DFT results

rhombohedral BiFeO3
functional: vdW-DF-cx
max. atomic spin moment m_s: 3.615 μ_B
observed: ordered moment 3.75 μB (R3c, for Fe)

SrCo2Ga2, (100) slab, approx. thickness 10 Å, Sn instead of the outermost Ga
functional: PBEsol
mean nearest-neighbour distance: 2.461 angstrom
thickness d from the bottommost to the topmost atom: 9.767 angstrom
separation between a replacement atom and the closest atom in the rest of the thin film: 2.401 angstrom

Hf2TiN2 (C2/m)
functional: r2SCAN
lattice parameter a: 10.05 angstrom
b lattice parameter: 4.615 angstrom
lattice parameter c: 6.152 angstrom

ZrIr2Si (Cmcm), (001) surface, 6.9 Å thick film
functional: r2SCAN+SOC
D(E) averaged from about 0.2 eV below to about 0.2 eV above E_F: 0.651 states/eV per atom

Fe4Pt5Ni (P4/mmm), (101) surface, 10.6 Å film
functional: PBEsol
E_surf: 2.41 J/m2

Mg2Sc2Co (I4/mmm)
functional: LDA
magnetic moment: 0.13 μB per atom

LaYCu2Si2 (P-3m1)
functional: r2SCAN+D3(BJ)-ATM
formation energy from the elements: -0.72 eV/atom

eulytite (Bi4Si3O12), B replacing Si, 1/6 substitution
functional: r2SCAN
substitution energy E_sub: 4.21 eV

IrCu (P4/nmm), (110) surface, 7.7 Å thick film
functional: r2SCAN+SOC
E_vac − E_F: 5.20 eV

In5AlP6 (C2), Te replacing P (site 3 of 3), 1/18 substitution
functional: PET-OMat-S (machine-learned potential)
substitution energy E_sub: 0.15 eV

HfGaAl2 (I4/mmm), neutral antisite Hf on the Al sublattice, 36 atoms per supercell
functional: r2SCAN+D3(BJ)-ATM
D(E) averaged from about 0.4 eV below to about 0.4 eV above E_F: 0.308 states/eV per atom

Sr2Cu6As5 (I4/mmm)
functional: HSEsol
D(E) averaged from about 0.4 eV below to about 0.4 eV above E_F: 0.191 states/eV per atom

GaAl2N2As (P3m1)
functional: PBEsol
D(E) averaged from about 0.4 eV below to about 0.4 eV above E_F: 0.147 states/eV per atom

La5Ga2Sn (I4/mcm), neutral antisite Ga on the La sublattice (6-fold site), 32 atoms per supercell
functional: SG4
D(E) averaged from about 0.4 eV below to about 0.4 eV above E_F: 0.997 states/eV per atom

CaPd2PAs (I4mm), (100) surface, 4.2 Å thick film
functional: PBEsol
D(E) averaged from about 0.2 eV below to about 0.2 eV above E_F: 0.325 states/eV per atom

NiSi (Pmmn), Co replacing Si, dopant: Co, 6.25%
functional: HSE06
remark: doubtful: it relaxed to a cell whose proportions differ from the given one's by over 8%
D(E) averaged from about 0.4 eV below to about 0.4 eV above E_F: 0.143 states/eV per atom
electron spin polarization in an energy window around E_F: 0.22 %
total magnetic moment per cell: 1.988 μ_B
max. atomic spin moment m_s: 1.800 μ_B

chalcopyrite ZnSnP2 (I-42d), Cr replacing Sn, 1/8 substitution
functional: r2SCAN+rVV10
total magnetic moment per cell: 2 μ_B
max. atomic spin moment m_s: 2.327 μ_B

Ir7Ni (Fm-3m), Ru replacing Ir (next to 12 Ir), 1/28 substitution
functional: HSE12s
remark: doubtful: the run may have ended in a false, metastable or unconverged electronic or spin state
D(E) averaged from about 0.4 eV below to about 0.4 eV above E_F: 0.577 states/eV per atom
electron spin polarization in an energy window around E_F: -21.64 %
total magnetic moment per cell: 11.2 μ_B
max. atomic spin moment m_s: 1.575 μ_B

NaMn3O6 (C2/m)
functional: r2SCAN
magnetic moment: 0.80 μB per atom

SrMg9Y2 (C2/m), Pb replacing Mg (site 2 of 3), 1/27 substitution
functional: r2SCAN
remark: doubtful: it includes the strain energy of another functional's geometry
substitution energy E_sub: -0.87 eV

Ga2AlN2P (P3m1), neutral Ga vacancy (next to 1 N), 24 atoms per supercell
functional: LDA
D(E) averaged from about 0.4 eV below to about 0.4 eV above E_F: 0.148 states/eV per atom

Li2HfCl6 (R-3), freestanding sheet, 2-layer stack
functional: HSE06+D3
calculated smallest direct gap: 5.728 eV

SrMgH4 (Cmc21)
functional: HSE06
calculated energy band gap: 3.71 eV

LaTaN2O (Pmc21), Lu replacing La (8-fold site), 1/8 substitution
functional: PBEsol
substitution energy E_sub: 0.47 eV

FeCo2 (C2/m), (001) surface, 11.9 Å film
functional: PBEsol
D(E) averaged from about 0.2 eV below to about 0.2 eV above E_F: 0.980 states/eV per atom
electron spin polarization in an energy window around E_F: -68.90 %
max. atomic spin moment m_s: 2.651 μ_B

SrRh4Si3 (P4/mmm), neutral Si vacancy (8-fold site), 32 atoms per supercell
functional: r2SCAN
average outward displacement of the defect's nearest neighbors: -0.006 angstrom
greatest distance moved by any host atom: 0.060 angstrom

PdAuBi4 (P21/c)
functional: r2SCAN-L
D(E) averaged from about 0.4 eV below to about 0.4 eV above E_F: 0.482 states/eV per atom

Ca2MgAsSb (Cmc21)
functional: HSE12s+SOC
calculated energy band gap: 1.52 eV

Sc3RhCo2 (P4/mmm), (101) surface, 11.8 Å thick film
functional: N12
remark: doubtful
D(E) averaged from about 0.2 eV below to about 0.2 eV above E_F: 0.639 states/eV per atom

Sr2ZnPAs (Cmc21), (110) surface, 16.3 Å thick film
functional: PET-OMAD-S+D3(BJ) (machine-learned potential)
E_surf: 1.26 J/m2

Co7Cu3 (P-6m2)
functional: r2SCAN
remark: doubtful: it includes the strain energy of another functional's geometry
formation energy from the elements: 0.08 eV/atom

Cu3VS2Se2 (Cmm2)
functional: r2SCAN
direction-averaged hole mass m_h (harmonic mean): 0.635 mₑ